r²SCAN gives La3B2N4 (space group Immm) a λ⟨ω²⟩ (r2SCAN) of 491 meV², a logarithmic average phonon frequency ω_log in r2SCAN of 29.4 meV and a Jd (clean limit) of 0.00 MA/cm².

Boltzmann equation in r2SCAN gives Ag2CaTe2 (space group P-3m1, no. 164) a r2SCAN Boltzmann-equation mean phonon linewidth relative to frequency at 300 K of 20.12 %.

r2SCAN+rVV10 gives the (103) surface of NdCuOTe (space group P4/nmm) a surface energy of 0.9 J m⁻².

PBEsol, with HSE06's band energies gives Ba3Ag2S4 (space group C2/m) a hole momentum relaxation time of 5 fs, a μh (best axis, full matrix elements) of 16 cm²/Vs, a p-type Seebeck coefficient magnitude predicted by that model for 10¹⁸ carriers/cm³ of 520 μV/K, a hole density-of-states effective mass (HSE06 bands) of 2.12 m_e, an n-type weighted mobility μn(md*/m0)^(3/2) of 14 cm²/Vs and a weighted hole mobility μ(m*_DOS/me)^(3/2) of 23 cm²/Vs.